Computed values

## Mn5Cr3Ti4 in Amm2
r²SCAN results
N(EF): 0.63 per eV per atom

## Zr3AuP in Cmcm
r²SCAN results
reflectivity at 450 nm: 42 %
reflectivity at 550 nm: 50 %
reflectivity at 633 nm: 58 %
reflectivity at 650 nm: 59 %